Calculated properties

Task: estimate the r2SCAN+SOC result for Zn₂SbTe (P6̄m2).
Answer: volume 23.1 Å³ per atom

Q: What does DFT (LDA) give for BaLa₂O₄ (Cmcm)?
A: The theoretical band gap is 2.56 eV.

Q: What does DFT-HSE06 give for Ti₆InGaN₂ (Fm3̄m)?
A: The formation energy is -0.95 eV per atom.

Q: What does PET-MAD-S 1.6 (machine-learned potential) give for NaTl₂NbSe₄ (I4̄2m)?
A: The elastic constant C44 is 2.94 GPa, the Poisson's ratio (Hill average) is 0.363, the longitudinal speed of sound in a polycrystal is 2.198 km/s, the transverse speed of sound in a polycrystal is 1.018 km/s and the elastic Debye temperature is 110.3 K.

Task: estimate the PET-OMat-S (machine-learned potential) result for Mg₂Si₂P₃Sb (C2).
Answer: volume 23.2 Å³ per atom

Task: estimate the r2SCAN+D3(BJ)-ATM result for In₇As₂P₅ (R3m).
Answer: mean electron effective mass 0.06 electron masses

Task: estimate the DFT-PBEsol result for CdHgSe2 (P4/mmm).
Answer: volume 22.5 Å³ per atom

Q: What does DFT-PBEsol give for ZrTiAu (I4mm) (lattice parameters set to ZrTiPd values) (remark: doubtful: the average over energy may be far from the value at the Fermi level itself, and can even change the other way)?
A: The density of states within about 0.2 eV of the Fermi level is 0.684 states/eV per atom.

Task: estimate the PET-OMAD-S (machine-learned potential) result for Ba2PtZn (Amm2).
Answer: formation energy -0.46 eV per atom

Task: estimate the DFT-HSE06 result for BaIrZnIn (R3m) (remark: doubtful: it includes the strain energy of another functional's geometry).
Answer: formation energy -0.31 eV per atom

Task: estimate the PET-MAD-S 1.6+D3(BJ) (machine-learned potential) result for CsRb₂Ir₃S₆ (Cm) ((001) biaxial strain, ε∥ = +2%, ε⊥ = 0) (remark: without LO-TO splitting).
Answer: highest zone-center phonon frequency 329 cm⁻¹

Q: What does PET-OMAD-S (machine-learned potential) give for B1 MgSe?
A: The shear modulus (Hill average) is 42.32 GPa, the Young's modulus (Hill average) is 103.8 GPa, the energy relative to the zinc blende structure is -52.69 meV/atom, the Poisson's ratio (Hill average) is 0.226, the longitudinal speed of sound in a polycrystal is 5.307 km/s and the transverse speed of sound in a polycrystal is 3.157 km/s.

Q: What does DFT-r2SCAN give for wurtzite MgTe (P6₃mc) ((0001) plane strained biaxially by +0.75%)?
A: The lowest optical phonon at the zone centre (negative if imaginary) is 42.63 cm⁻¹, the mean lattice thermal conductivity at 300 K is 17.08 W/(m K), the lattice thermal conductivity across the c axis at 300 K is 16.18 W/(m K), the lattice thermal conductivity along the c axis at 300 K is 18.88 W/(m K) and the mean lattice thermal conductivity at 300 K with a single isotope of each element is 18.18 W/(m K).

Q: What does CHGNet 0.3.0 (machine-learned potential) give for Ba₂CoO₃ (Immm)?
A: The bulk modulus is 62 GPa.

Task: estimate the DFT-r2SCAN result for SrCaHf2O6 (Imm2).
Answer: lowest optical phonon at the zone centre (negative if imaginary) 39.28 cm⁻¹, mean electronic relative permittivity 4.078 and long-wavelength refractive index (mean over directions) 2.019

Q: What does DFT-r2SCAN give for Ti₂VSi₂ (P4/mbm)?
A: The volume is 14.4 Å³ per atom.

Q: What does PET-MAD-S 1.6 (machine-learned potential) give for NbTeS (P2/m) (remark: doubtful: it includes the strain energy of another functional's geometry)?
A: The energy of mixing from NbTe2 and NbS2 in the P-3m1 structure is 1.407 meV/atom.

Q: What does Stillinger-Weber (force field) give for CdZnSeTe (P3m1) ((0001) biaxial strain, ε∥ = -4.5%, ε⊥ = 0)?
A: The lowest optical phonon at the zone centre (negative if imaginary) is 42.68 cm⁻¹.

Q: What does HSE06+D3(BJ) give for ScIn₃Se₄Te₂ (Cm)?
A: The theoretical smallest direct gap is 0.489 eV.

Task: estimate the DFT-r2SCAN result for MoN (P6₃/mmc).
Answer: resistivity at 300 K 18.3 μΩ cm

Q: What does DFT-PBEsol give for Cu₂ZnCl₄ (I4̄2m)?
A: The formation energy is -0.75 eV per atom.

Task: estimate the DFT-HSE06 result for Zr₂CN (I4₁/amd).
Answer: density of states within about 0.2 eV of the Fermi level 0.195 states/eV per atom

Q: What does DFT-HSE06 give for LiAg2SbS4 (I-4) (+1% uniaxial strain along [110])?
A: The theoretical band gap is 1.97 eV.

Task: estimate the r2SCAN+D4 result for MgZnCd5O7 (Cm).
Answer: hole mass (harmonic mean over directions) 0.377 m_e